Calculated properties

Pt$_{5}$Rh$_{2}$Ti (Pbam) was studied in r²SCAN, where its atomic volume equals 14.8 Å3/atom.